Simulation summary

| compound | symmetry | case | functional | remark | phonon frequency (below which 50% of the heat is carried) [THz] | phonon mean free path (below which 50% of the heat is carried) [nm] |
|---|---|---|---|---|---|---|
| 3C-SiC | F-43m, no. 216 | P at the C position, charge +1, no free-carrier scattering, 1e20 defects/cm³, 300 K, relaxation-time approximation | PBEsol (partly with r2SCAN force constants) + T-matrix and Boltzmann transport | the same calculation in r2SCAN missed its lab check on dopants that give free carriers; the defect's scattering is probably a little low; may not be converged in the phonon mesh | 3.9 | 890 |